Within HSE06 on r2SCAN geometries, a Ga atom (bonded to 3 O and 1 H; to 4 O without the defect; 1.74 Å from the defect) at an O vacancy holding two H (charge +2; as one H on metal and a hydroxyl; the missing O was bonded to 2 Ga and 1 Zn; nearest metals Ga at 1.9 Å, Ga at 2.0 Å, Zn at 2.9 Å, Ga at 3.3 Å and Ga at 3.3 Å) in a-InGaZnO (In:Ga:Zn = 1:3:2) (remark: such values missed their lab check; a learned potential made the glass) is found to have a ⁷¹Ga quadrupolar coupling constant C_Q of 26.5 MHz.
Within ωB97X-D3(BJ), gaseous AgH⁻ (doublet, anion of: silver monohydride) is found to have an Ag–H interatomic distance of 1.713 angstrom.
Within r2SCAN+rVV10, the reaction RuO4 → RuO3* + O* at a full inhibitor layer of pivalic acid (bound by tBuCOOH → C5H9O2* + ½ H2; 3.8 per nm²), less one molecule per cell, on bare Ru(0001) (1.57 nm² cell) (remark: an unconfirmed saddle; other bonds change too) is found to have a Bader atomic charge of the O atom taking part in the reaction, at the transition state of -0.94 e.
Within ωB97M-V//ωB97X-D3(BJ), gaseous BMe2(NCO) (name: (isocyanato)dimethylborane) (remark: the ion is at best metastable) is found to have a proportion of C 2p character in the extra electron's orbital in the optimised anion structure of 30 %, a proportion of O 2p character in the extra electron's orbital in the optimised anion structure of 20 %, a proportion of B 2p character in the extra electron's orbital in the optimised anion structure of 13 %, a proportion of C 2s character in the extra electron's orbital in the optimised anion structure of 12 %, a proportion of N 2p character in the extra electron's orbital in the optimised anion structure of 12 % and a residual weight of the relaxed anion's extra-electron orbital after projecting out the occupied free-atom shells of 10 %.
the gas-phase reaction TeHMe → TeMe + H was studied in a collision-limit estimate on ωB97M-V//PBE0-D3(BJ) (remark: not checked against measurements; spin-orbit coupling is treated only roughly), where its log₁₀ of the upper-bound high-pressure-limit rate coefficient in s⁻¹ at 200 °C equals -13.2, its log₁₀ of the upper-bound high-pressure-limit rate coefficient in s⁻¹ at 300 °C equals -8.1 and its log₁₀ of the upper-bound high-pressure-limit rate coefficient in s⁻¹ at 400 °C equals -4.5.
An O atom (bonded to 3 Hf at 2.06 to 2.15 Å; 4.6 Å into the monoclinic HfO2(010) from the electrode's outer plane) in a stack of W(110)/monoclinic HfO₂(010)/W(110) with an excess of 5.6 O atoms nm⁻² was studied in r2SCAN ΔSCF (remark: atoms' shifts narrowly missed their lab check; one small model of the interface; the oxide's binding energies are probably too high), where its O 1s core-level binding energy referenced to EF and calibrated against one experimental peak equals 530.81 eV.
Within ωB97M-V without VV10//ωB97X-D3(BJ), gaseous HfF4(py) (name: tetrafluoro(pyridine)hafnium) is found to have a permanent electric dipole moment of 7.82 D.
Within optB88-vdW//rev-vdW-DF2, *CH₂C(N)CH₂O → *CH₂C(CH₂)N + *O over Cu(111) (remark: the same calculation in rev-vdW-DF2 missed its lab check) is found to have a transition-state energy relative to the adsorbed reactant of 1.13 eV.
Within rev-vdW-DF2, the reaction Ir(CH2CHCHCH2)(Cp)* + O* → Ir(cyclo[CCHCHCHCH])(CH2CHCHCH2)* + OH* on Ir(211) (remark: this method missed its lab check; the barrier may be far too high, as the path may not begin at the reactant's lowest pose) is found to have an E_act vs. separately adsorbed reactants of 1.34 eV.
The reaction SiHCl3(g) → SiHCl2* + Cl* (dissociative adsorption; SiHCl2 goes to the Si atom and Cl to the Sb atom) at the two atoms of one dimer (bare Si and bare Sb) on otherwise H-terminated Si(001)-(2×1) (in-plane supercell area 2.36 nm²) was studied in HSE06-D3(BJ)//r2SCAN+rVV10 (remark: r2SCAN+rVV10 missed its lab check on barriers; a lower path may exist; other bonds change too; the surface rearranged as it relaxed), where its activation barrier relative to the start of the reaction pathway equals 1.14 eV, its ΔETS with reactants at infinite separation as reference equals 0.57 eV, its backward reaction barrier equals 0.80 eV and its overall energy barrier (largest rise from any state to a later one) equals 1.14 eV.
the vapor-phase conversion of MoF₅ and SiH₂Cl₂ into MoClF₄ and SiH₂ClF by exchange of ligands was studied in ωB97X-D3(BJ), where its ΔS_rxn at 298 K and 1 bar equals -1.9 J/(mol K) and its change in zero-point energy on reaction equals 2.0 kJ mol⁻¹.
An O atom (bonded to 1 In and 2 Ga; 3.18 Å from the defect) at an O vacancy holding one H (charge +1; as H on metal; the missing O was bonded to 1 In, 1 Ga and 1 Zn; nearest metals Ga at 2.0 Å, In at 2.1 Å, Zn at 2.7 Å, In at 3.1 Å and Ga at 3.4 Å) in a-InGaZnO₄ obtained at a quenching rate of 270 K ps⁻¹ was studied in LAK on r2SCAN geometries (remark: such values missed their lab check; a learned potential made the glass), where its oxygen-17 quadrupolar coupling C_Q equals 5.18 MHz.
Within detailed balance with unit sticking on r2SCAN+rVV10//rev-vdW-DF2, the AlI₃ adsorbate on the Al/Rh-terminated RhAl(110) facet (remark: the same calculation in rev-vdW-DF2 missed its lab check on binding energies; some starts fell apart, so it may be short-lived) is found to have a log10 of the desorption rate constant in s⁻¹ at 200 °C of -17.6, a log10 of the desorption rate constant in s⁻¹ at 300 °C of -11.6 and a log10 of the desorption rate constant in s⁻¹ at 400 °C of -7.5.
Within PBE0-D3(BJ)//ωB97X-D3(BJ), gaseous FSO3H (name: fluorosulfonic acid) (remark: not checked against measurements) is found to have an AEA (anion consists of loosely bound fragments) of 2.21 eV and an anion VDE (anion is a weakly bound complex of fragments) of 4.45 eV.
Within B3LYP-D4/C-PCM, the intermediate in the aqueous cleavage of the Si-C bond of Si(OH)3-CH2NH2 (a cluster model of a low-k film, as made or after a plasma) by F⁻ (3 further explicit waters, etchant at 1 mol/L, associative path; at this point: adduct) is found to have a Si–C(leaving group) distance of 1.966 angstrom, a new Si–F bond length of 1.819 angstrom and an angle subtended at the central atom by the added group and the leaving group of 169 °.
Within r2SCAN ΔSCF on r2SCAN+rVV10 geometries, an O atom (in OH; bonded to H, and to Si of the surface; donating an H bond to O) of reacted H2O2 (split into CH4O (with CH3 from the slab, with no bond to the surface) and OH (on Si)) on α-cristobalite SiO2(101) with 2.4 OSiMe3 and 2.4 OH per nm² (coverage 0.61 per nm²) (remark: its lab check passed, but had no case like this; one of several forms of this termination; other products may be lower) is found to have an O 1s core-electron binding energy (CEBE) from the adsorbate-free substrate's vacuum level on a scale anchored to one measured line of 536.25 eV, an O 1s BE shift from the substrate signal of -1.02 eV, an initial-state term of ΔEB(O 1s) relative to the substrate line of -1.29 eV and a core-hole screening contribution to the O 1s BE shift relative to the substrate signal of 0.27 eV.